At the r2SCAN+rVV10 level, PtSb2(PO4)2(P2O7)2 in R-3 shows a magnetic moment of 0.00 μB per atom.
According to r2SCAN, Ta3Ga2Si4 in Fddd has a mean energy of a set of vacancies of 2.26 eV.
According to r2SCAN+rVV10, Bi3SbS6 in P2_1/m has a bulk modulus of 35 GPa.
According to HSE06, FeGe16Si6O44(PO4) in P1 has a calculated band gap of 4.77 eV.
At the r2SCAN level, BaLaGa3O7 in Cmm2 shows a shear modulus of 45 GPa and a Young's modulus of 117 GPa.
At the HSEsol level, LiMgOF in P4/mmm shows a formation energy of -2.93 eV per atom.
At the HSE06 level, Sr3ONF in Pnma shows a magnetic moment of 0.00 μB per atom.
At the r2SCAN level, BaCu2GeSe2S2 in P3121 shows a shear modulus of 30 GPa and a Young's modulus of 77 GPa.